Compound  System  Functional  Remark  Result
HI on (1×1)-H/Ru(0001), H at fcc sites  non-dissociative adsorption, θ = 0.99 nm⁻²  r2SCAN+rVV10  not checked against measurements  adsorption energy (negative if bound) -0.26 eV
O-site N in amorphous Ga-Zn mixed oxide ([Ga]:[Zn] = 1:2)  in place of an O atom that was bonded to Ga at 1.83 and 1.85 Å and Zn at 1.99 Å, Fermi level at the bottom of the conduction band, with 1/2 N₂ and 1/2 O₂ as references  DD-PBE0  a learned potential made the glass; not checked against measurements, and a related check on crystals missed; one site in one model  formation energy (charge +1) 6.90 eV; formation energy (charge -1) 2.77 eV
the reaction W(CH3C(CH2)(CH3)N)((CH3)3CN)* → W((CH3)3CN)* + CH3C(CH2)(CH3)N* on W(110)  -  harmonic transition-state theory on RPBE//rev-vdW-DF2  a bond is so stretched that an adsorbate may be little more than its pieces; a ligand is bound by another atom than usual  log10 of the backward rate constant in s⁻¹ (300 °C, per site at unit coverages) 7.3
polar orthorhombic (Pca21) Hf0.5Zr0.5O2 with Er on 18.8% of the cation sites and compensating vacancies on 4.69% of the O sites  stress-free, one quasi-random Hf13Zr13Er6O61 cell  HSE06  not checked against measurements; the polar phase is strongly distorted; a more distorted form of the stress-free polar phase is lower  Hill bulk modulus 197 GPa; Hill shear modulus 88 GPa
clean Cu(111) surface versus an a-SiO₂ surface with 4.1 OH groups per nm²  initial uptake of tetraisopropoxohafnium after the inhibitor acetylacetone (enol) (100 Pa; a full layer wherever it stays), p_precursor = 10 Pa  transition-state theory on optB88-vdW//r2SCAN+rVV10 (no better than guessing on published processes)  r2SCAN+rVV10 missed its lab check on sticking probabilities; first steps on ideal surfaces, not a film's selectivity; one patch of a glass that a learned potential made; the limits are for a further step that takes 1 s or no time; the slab has a lower form; this approach missed its lab check on selectivity  lower limit of log10 of the uptake rate on Cu(111) over that on SiO2 (250 °C) -1.0; lower limit of log10 of the uptake rate on Cu(111) over that on SiO2 (350 °C) -2.1; upper limit of log10 of the uptake rate on Cu(111) over that on SiO2 (250 °C) 0.0; upper limit of log10 of the uptake rate on Cu(111) over that on SiO2 (350 °C) -0.1
rutile-type TiO₂ with 2 substitutional Y on the Ti sublattice and 1 vacancy on the O sublattice per 8-formula-unit cell  minimum-energy arrangement among those tried, cell and ions relaxed to zero stress, Imm2, a ≤ b along the undistorted rutile axes  GGA-PBEsol  not checked against measurements; undoped rutile TiO2 comes out much too soft; includes local shifts around the defects  mean polar displacement of Ti along a 0.083 Å; mean polar displacement of Ti along b 0.083 Å; mean polar displacement of Ti along c 0.000 Å; ionic polarization from formal charges 10.3 μC/cm²
baddeleyite-type hafnium dioxide  lanthanum substitutional on hafnium, charge 0, spin 1/2, about C1 symmetry, nucleus: Hf with 7 O at 2.02 to 2.29 Å, 3.89 Å from the atom with the most spin  DD-PBE0 on HSE06 geometries  -  net spin on the atom (in its Voronoi cell) 0.005 electrons
Hf(NMe2)4 adsorbed on bare NiSi(010), in the setting Pnma, whose b is the shortest axis  non-dissociative adsorption, θ = 0.44 nm⁻²  vdW-DF2  not checked against measurements; partly dissociated, with a bond stretched by over 18%; the thin slab distorts; the surface is metastable, as it has a lower form  adsorption energy (negative if bound) -1.83 eV
tausonite (strontium titanium oxide)  iron substitutional on strontium, Δμ_i = 0 for all elements, relative to the elemental phases  HSE06  a hybrid suits this metal reservoir poorly; not checked against measurements  formation energy with Fermi level in mid gap 4.20 eV; most stable charge with Fermi level in mid gap 1 e; formation energy with Fermi level at valence band top (charge +2) 1.78 eV; formation energy with Fermi level at valence band top (charge +1) 2.53 eV; formation energy with Fermi level at valence band top (charge 0) 4.59 eV
the aqueous oxidation of the Si-Si bond of Si(OH)-Si at a corner of a ten-atom cage cut from silicon and capped with H, as on a (111) face (a cluster model of silicon) by H2O2  3 further explicit waters, etchant at 1 mol/L, multistep oxidation  PBE0-D3(BJ)/SMD//B3LYP-D4  this method missed its lab check  Gibbs energy of the reactant complex relative to the separated reactants (25 °C) 12.7 kJ/mol; Gibbs energy of the first intermediate relative to the separated reactants (adduct, 25 °C) 78.5 kJ/mol; Gibbs energy of the second transition state relative to the separated reactants (H transfer, 25 °C) 88.4 kJ/mol; Gibbs energy of the second intermediate relative to the separated reactants (adduct, 25 °C) 76.1 kJ/mol; Gibbs energy of the third transition state relative to the separated reactants (Si-O forms, Si-Si breaks, O-O breaks and 2 H transfers, 25 °C) 87.3 kJ/mol; Gibbs energy of the product complex relative to the separated reactants (25 °C) -462.1 kJ/mol
ring cleavage of surface-bound cyclo[C(O)CCCHCHCHCHCH] to give the open-chain species CCCHCHCHCHCHCO* on Cu(111)  -  r2SCAN+rVV10//rev-vdW-DF2  not checked against measurements  reaction energy (each species adsorbed separately) 0.09 eV
the reaction H2* → 2 H* on Mo(110) precovered with 2.3 (Cp) per nm²  1.75 nm² cell  harmonic transition-state theory on rev-vdW-DF2  this method missed its lab check on clean surfaces' barriers  log10 of the backward rate constant in s⁻¹ (300 °C, per site at unit coverages) 5.1; log10 of the reaction probability per collision from the gas (300 °C, if the layer doesn't block it) 0.0
B-tantalum(V) oxide  lithium substitutional on tantalum  r²SCAN  this charge state isn't settled  Bader charge of the Li atom (defect charge +2) 0.90 e; Bader charge of the Li atom (defect charge +1) 0.90 e; Bader charge of the Li atom (defect charge 0) 0.90 e; Bader charge of the Li atom (defect charge -1) 0.91 e; Bader charge of the Li atom (defect charge -4) 0.91 e
H-covered diamond(001)-2×1  reaction H* + H* → H2(g) (recombinative desorption) at the two atoms of one dimer (C-H and C-H), 1.01 nm² surface cell  HSE06-D3(BJ)//r2SCAN+rVV10  not checked against measurements  reaction energy (to the separated products) 3.98 eV; reaction energy (to the adsorbed products, before desorption) 3.90 eV; desorption energy of the gaseous product 0.08 eV
the gas-phase dissociation InMeI⁻ → InMe⁻ + I  -  ωB97M-V//ωB97X-D3(BJ)  not checked against measurements  dissociation energy at 0 K 3.74 eV
reaction [Cu(CH₂N₅)(H₂O)₅]⁺ ⇌ [Cu(CH₂N₅)(OH)(H₂O)₃] + H₂O + H⁺ in aqueous solution  ligand, in any protonation state: 5-aminotetrazolate  PBE0-D3(BJ)/SMD//B3LYP-D4 with no outer waters and a literature proton hydration energy  the same calculation in ωB97M-V/SMD missed its lab check; the method's mean absolute error on like measurements is 4.1 log units  pKa at 25 °C 6.8